Relaxed structures from a DFT study of the aqueous equilibrium [MoO3(OH)]⁻ + C4H6O5 ⇌ [MoO2(C4H4O5)(OH)(H2O)]⁻; ligand, in any protonation state: L-malate

They can include metastable forms and fragments. Learned potentials proposed many of the starting structures.

A dissolved species (4 C, 7 H, 1 Mo and 9 O atoms, charge -1, singlet), relaxed in B3LYP-D4 in a continuum of water:
21
pbc="F F F"
Mo -0.094 -1.811 -1.476
O 1.062 -0.601 -0.466
C 0.967 -0.439 0.924
C 1.337 0.973 1.362
C 0.388 2.058 0.93
O -0.676 1.893 0.352
O 0.819 3.27 1.272
C -0.421 -0.905 1.388
O -1.062 -1.555 0.48
O -0.826 -0.703 2.537
H 1.681 -1.125 1.422
H 1.401 1.017 2.461
H 2.342 1.227 0.991
O 0.63 -3.325 -1.146
O 0.529 -1.31 -3
O -1.847 -2.498 -1.932
O -1.443 0.208 -1.663
H 0.171 3.945 0.992
H -2.537 -1.82 -2.012
H -1.183 0.817 -0.934
H -1.24 0.685 -2.482

A dissolved species (4 C, 5 H, 1 Mo and 8 O atoms, charge -1, singlet), relaxed in B3LYP-D4 in a continuum of water:
18
pbc="F F F"
Mo 1.834 -0.681 -0.716
O 1.31 0.798 0.423
C 0.177 0.729 1.252
C -1.045 1.344 0.562
C -1.362 0.7 -0.76
O -0.648 -0.119 -1.326
O -2.509 1.111 -1.283
C -0.066 -0.748 1.61
O 0.606 -1.562 0.87
O -0.847 -1.079 2.505
H 0.366 1.285 2.184
H -0.863 2.415 0.373
H -1.933 1.287 1.21
O 2.104 0.193 -2.171
O 3.388 -1.054 -0.106
O 1.273 -2.329 -1.541
H 0.871 -2.973 -0.937
H -2.655 0.684 -2.15

A dissolved species (4 C, 5 H, 1 Mo and 8 O atoms, charge -1, singlet), relaxed in B3LYP-D4 in a continuum of water:
18
pbc="F F F"
Mo 0.762 2.363 1.279
O 1.178 0.165 0.258
C 0.392 -0.093 -0.896
C -0.882 -0.888 -0.578
C -0.593 -2.185 0.132
O 0.365 -2.357 0.872
O -1.507 -3.123 -0.089
C 0.014 1.266 -1.481
O 0.152 2.281 -0.67
O -0.412 1.373 -2.623
H 0.992 -0.634 -1.646
H -1.447 -1.081 -1.499
H -1.533 -0.303 0.096
O -0.127 1.472 2.468
O 2.454 2.29 1.641
O 0.305 4.02 1.488
H 1.188 -0.644 0.812
H -1.301 -3.921 0.436

A dissolved species (4 C, 5 H, 1 Mo and 8 O atoms, charge -1, singlet), relaxed in B3LYP-D4 in a continuum of water:
18
pbc="F F F"
Mo 1.853 -0.749 -0.769
O 1.321 0.784 0.292
C 0.201 0.743 1.139
C -1.04 1.299 0.434
C -1.368 0.576 -0.848
O -0.648 -0.265 -1.368
O -2.51 0.89 -1.449
C -0.012 -0.714 1.585
O 0.669 -1.559 0.888
O -0.78 -1.005 2.505
H 0.392 1.355 2.036
H -0.878 2.36 0.183
H -1.916 1.263 1.101
O 2.089 0.047 -2.273
O 3.421 -1.064 -0.163
O 1.305 -2.447 -1.493
H 0.92 -3.065 -0.85
H -3.02 1.553 -0.949

A dissolved species (4 C, 5 H, 1 Mo and 8 O atoms, charge -1, singlet), relaxed in B3LYP-D4 in a continuum of water:
18
pbc="F F F"
Mo 0.765 0.606 2.437
O 1.003 -0.151 0.644
C 0.201 0.163 -0.463
C -0.263 -1.13 -1.162
C -0.762 -0.994 -2.59
O -0.454 -1.798 -3.459
O -1.577 0.008 -2.879
C -0.956 1.029 0.036
O -1.885 1.372 -0.717
O -0.872 1.358 1.268
H 0.778 0.779 -1.178
H 0.588 -1.822 -1.183
H -1.066 -1.606 -0.573
O 1.229 2.218 2.769
O -0.373 0.05 3.587
O 2.274 -0.423 2.982
H -1.763 0.599 -2.072
H 3.131 -0.257 2.553

A dissolved species (4 C, 7 H, 1 Mo and 9 O atoms, charge -1, singlet), relaxed in B3LYP-D4 in a continuum of water:
21
pbc="F F F"
Mo 0.728 -0.744 1.289
O -0.181 0.807 0.559
C -0.828 0.756 -0.686
C 0.149 1.043 -1.861
C 1.089 2.184 -1.542
O 0.872 3.343 -1.856
O 2.207 1.883 -0.884
C -1.368 -0.668 -0.875
O -2.248 -0.935 -1.697
O -0.763 -1.529 -0.126
H -1.651 1.487 -0.699
H 0.743 0.143 -2.076
H -0.436 1.305 -2.751
O 1.217 -0.064 2.784
O 0.734 -2.609 1.757
O 2.107 -0.659 0.254
O -1.441 -0.831 2.512
H 2.248 0.936 -0.601
H 0.297 -3.219 1.141
H -1.378 -1.299 3.36
H -2.097 -1.33 1.999

A dissolved species (4 C, 5 H, 1 Mo and 8 O atoms, charge -1, singlet), relaxed in B3LYP-D4 in a continuum of water:
18
pbc="F F F"
Mo -2.023 0.126 1.693
O -0.87 -0.303 0.242
C 0.123 0.445 -0.431
C 1.214 -0.497 -0.915
C 1.943 -1.147 0.235
O 2.487 -2.319 -0.105
O 2.063 -0.666 1.346
C -0.474 1.268 -1.586
O 0.137 1.476 -2.616
O -1.676 1.803 -1.413
H 0.564 1.192 0.256
H 0.802 -1.267 -1.582
H 1.969 0.065 -1.489
O -2.979 1.456 1.076
O -1.144 0.64 3.096
O -3.024 -1.237 2.073
H 2.99 -2.679 0.651
H -2.101 1.643 -0.533

A dissolved species (4 C, 5 H, 1 Mo and 8 O atoms, charge -1, singlet), relaxed in B3LYP-D4 in a continuum of water:
18
pbc="F F F"
Mo 0.719 0.671 2.437
O 0.999 -0.165 0.688
C 0.301 0.174 -0.48
C -0.269 -1.097 -1.14
C -0.674 -0.987 -2.6
O -0.407 -1.864 -3.41
O -1.362 0.076 -2.982
C -0.775 1.192 -0.097
O -1.615 1.595 -0.922
O -0.72 1.579 1.12
H 0.983 0.68 -1.19
H 0.498 -1.878 -1.076
H -1.151 -1.447 -0.577
O 1.237 2.241 2.87
O -0.574 0.16 3.435
O 2.199 -0.345 3.075
H -1.519 0.729 -2.218
H 2.131 -1.315 3.065

A dissolved species with 12 outer waters (4 C, 29 H, 1 Mo and 20 O atoms, charge -1, singlet), relaxed in B3LYP-D4 in a continuum of water:
54
pbc="F F F"
Mo 1.021 -0.688 -0.97
O 0.899 0.774 0.36
C -0.006 0.662 1.442
C -1.351 1.312 1.101
C -1.9 0.815 -0.207
O -1.346 -0.057 -0.88
O -3.016 1.378 -0.6
C -0.172 -0.829 1.762
O 0.3 -1.607 0.86
O -0.741 -1.212 2.794
H 0.417 1.163 2.326
H -1.239 2.404 1.035
H -2.09 1.117 1.894
O 1.023 0.31 -2.375
O 2.645 -1.172 -0.778
O 0.174 -2.225 -1.731
H -0.256 -2.928 -1.156
H -3.226 1.074 -1.548
O -1.009 -4.181 -0.387
H -1.868 -4.353 -0.801
H -1.209 -4.032 0.572
O 0.623 3.246 -0.953
H 0.769 2.378 -0.518
H 0.006 3.045 -1.689
O 2.912 -0.317 3.435
H 3.058 0.42 2.786
H 3.61 -0.208 4.098
O 0.086 4.848 1.154
H -0.818 4.686 1.462
H 0.189 4.281 0.345
O 1.976 3.829 2.872
H 1.51 3.473 3.643
H 1.262 4.193 2.288
O -3.227 0.703 -3.103
H -2.785 -0.167 -3.295
H -4.039 0.731 -3.63
O -1.811 -1.564 -3.627
H -2.299 -2.388 -3.77
H -1.143 -1.78 -2.937
O 3.185 1.688 1.588
H 2.46 1.358 1.013
H 2.787 2.471 2.038
O 3.063 -2.844 2.306
H 3.018 -1.944 2.708
H 3.36 -3.417 3.027
O -1.485 -3.835 2.298
H -1.235 -2.91 2.541
H -2.422 -3.913 2.533
O -0.785 2.263 -3.21
H -1.677 1.862 -3.202
H -0.183 1.509 -3.033
O 1.348 -3.324 -3.997
H 0.693 -3.165 -4.692
H 0.943 -2.933 -3.19

A dissolved species with 12 outer waters (4 C, 29 H, 1 Mo and 20 O atoms, charge -1, singlet), relaxed in B3LYP-D4 in a continuum of water:
54
pbc="F F F"
Mo 0.953 0.179 -0.909
O 1.205 1.312 0.641
C 0.354 1.201 1.759
C -0.848 2.143 1.619
C -1.617 1.906 0.346
O -1.217 1.149 -0.546
O -2.743 2.555 0.236
C -0.099 -0.264 1.847
O 0.165 -0.939 0.792
O -0.691 -0.715 2.84
H 0.909 1.458 2.674
H -0.5 3.188 1.61
H -1.53 2.041 2.476
O 1.062 1.396 -2.133
O 2.466 -0.649 -0.946
O -0.183 -1.058 -1.819
H -0.416 -1.907 -1.358
H -3.165 2.382 -0.699
O -0.687 1.757 -4.326
H 0.006 1.682 -3.637
H -1.344 1.078 -4.053
O -2.007 3.916 -3.383
H -2.232 4.569 -4.062
H -1.516 3.187 -3.852
O 2.119 -3.491 -0.52
H 1.15 -3.548 -0.673
H 2.324 -2.546 -0.664
O 2.89 -1.545 3.337
H 2.437 -2.334 2.953
H 3.34 -1.106 2.579
O -1.069 -3.352 2.112
H -1.725 -3.821 2.65
H -1.048 -2.419 2.444
O 1.689 0.141 5.114
H 2.287 0.134 5.876
H 2.107 -0.476 4.462
O 4.192 -0.289 1.226
H 5.025 -0.741 1.021
H 3.635 -0.42 0.429
O 0.141 4.092 -1.522
H -0.624 4.162 -2.13
H 0.473 3.187 -1.677
O 1.717 -3.791 2.23
H 0.739 -3.716 2.256
H 1.936 -3.703 1.273
O -3.71 2.184 -2.102
H -3.222 2.874 -2.614
H -3.332 1.335 -2.428
O -2.409 -0.086 -3.131
H -1.665 -0.486 -2.617
H -2.815 -0.814 -3.623
O -0.694 -3.448 -0.634
H -0.938 -3.448 0.323
H -1.273 -4.093 -1.066

A dissolved species with 12 outer waters (4 C, 31 H, 1 Mo and 21 O atoms, charge -1, singlet), relaxed in B3LYP-D4 in a continuum of water:
57
pbc="F F F"
Mo 1.024 -0.617 -1.382
O 1.842 0.613 -0.12
C 1.879 0.387 1.266
C 1.929 1.686 2.056
C 0.743 2.607 1.912
O -0.286 2.324 1.294
O 0.916 3.748 2.535
C 0.734 -0.558 1.647
O 0.243 -1.188 0.64
O 0.386 -0.707 2.827
H 2.799 -0.177 1.518
H 2.039 1.46 3.128
H 2.828 2.253 1.774
O 2.194 -1.86 -1.413
O 1.366 0.366 -2.758
O -0.469 -1.688 -1.965
O -0.812 0.897 -0.987
H 0.136 4.401 2.447
H -1.395 -1.448 -1.724
H -0.636 1.361 -0.136
H -1.664 0.416 -0.871
O -0.932 5.562 2.335
H -1.495 5.232 1.593
H -1.514 5.587 3.11
O -2.883 -0.848 -0.927
H -2.851 -1.458 -0.148
H -3.772 -0.899 -1.306
O -2.129 -2.499 1.056
H -2.275 -2.323 2.015
H -1.233 -2.112 0.893
O 1.302 3.182 -2.884
H 0.34 3.334 -2.733
H 1.383 2.204 -2.878
O 2.221 -5.157 -0.998
H 2.185 -6.119 -0.885
H 1.307 -4.898 -1.294
O -2.004 -1.733 3.701
H -1.114 -1.396 3.434
H -1.824 -2.451 4.327
O -1.991 -5.082 0.223
H -2.873 -5.336 -0.088
H -2.097 -4.162 0.578
O -1.43 3.257 -2.351
H -1.286 2.352 -1.995
H -1.673 3.762 -1.546
O -2.07 4.196 0.263
H -2.987 3.918 0.409
H -1.518 3.473 0.642
O 2.497 4.136 -0.597
H 2.075 3.798 -1.426
H 2.586 5.089 -0.739
O -0.25 -4.431 -1.84
H -0.315 -3.448 -1.886
H -0.89 -4.692 -1.136
O 4.022 -4.399 -2.949
H 3.381 -4.706 -2.262
H 4.308 -5.209 -3.397

A dissolved species with 12 outer waters (4 C, 31 H, 1 Mo and 21 O atoms, charge -1, singlet), relaxed in B3LYP-D4 in a continuum of water:
57
pbc="F F F"
Mo 1.305 -1.446 -0.928
O 2.485 -0.273 0.11
C 2.521 -0.281 1.515
C 2.883 1.081 2.095
C 1.894 2.186 1.827
O 0.785 1.994 1.326
O 2.307 3.373 2.199
C 1.199 -0.88 2.018
O 0.573 -1.534 1.107
O 0.811 -0.769 3.188
H 3.299 -0.993 1.858
H 2.989 0.999 3.189
H 3.867 1.396 1.718
O 2.213 -2.901 -0.849
O 1.678 -0.703 -2.442
O -0.41 -2.232 -1.303
O -0.162 0.448 -0.639
H 1.624 4.107 1.998
H -1.03 -1.735 -1.9
H 0.287 1.067 -0.02
H -0.269 0.913 -1.497
O -2.314 -2.733 0.656
H -2.174 -2.129 1.424
H -1.58 -2.531 0.03
O 1.804 -4.503 1.463
H 1.972 -3.96 0.665
H 1.96 -3.894 2.201
O 3.345 -1.991 -4.291
H 3.436 -1.383 -5.04
H 2.761 -1.518 -3.661
O -1.281 3.68 0.585
H -1.235 3.672 -0.401
H -0.567 3.066 0.864
O -2.513 0.986 0.734
H -1.719 0.716 0.218
H -2.418 1.955 0.801
O -0.97 -5.086 1.551
H -0.019 -4.848 1.504
H -1.449 -4.279 1.265
O 0.629 5.314 1.726
H 1.019 5.951 1.107
H -0.138 4.914 1.245
O -2.061 -0.899 2.77
H -2.207 -0.131 2.174
H -1.107 -0.87 2.992
O -3.942 -0.896 -0.751
H -3.638 -0.101 -0.261
H -3.506 -1.631 -0.259
O -2.23 -0.92 -2.847
H -2.935 -0.87 -2.144
H -2.607 -1.448 -3.567
O -0.471 1.139 -3.306
H 0.371 0.649 -3.354
H -1.164 0.437 -3.259
O -1.1 3.645 -2.192
H -1.929 3.907 -2.621
H -0.873 2.777 -2.592
